Calculated properties

Compound  Symmetry  Theory  Result
Mo3Se4S2  P3m1  DFT-HSE06  optical permittivity ε$_{opt}$ 11.7; refr. index 3.41; birefringence δ 1.540; reflectivity below the band gap 0.299; electronic polarizability 34.1 Å³ per formula unit
PtAu2F8  P-1  DFT-HSE06  optical permittivity ε$_{opt}$ 4.28; refr. index 2.07; birefringence δ 0.732; reflectivity below the band gap 0.121; electronic polarizability 18.9 Å³ per formula unit
BaC4O4  I4/mcm  DFT-r2SCAN  optical permittivity ε$_{opt}$ 3.12; ionic permittivity 4.20; refr. index 1.77; birefringence δ 0.193; reflectivity below the band gap 0.077; electronic polarizability 12.5 Å³ per formula unit
CaBi2Ta2O9  Cmc21  DFT-r2SCAN  optical permittivity ε$_{opt}$ 5.19; ionic permittivity 54.8; refr. index 2.28; birefringence δ 0.024; reflectivity below the band gap 0.152; electronic polarizability 26.1 Å³ per formula unit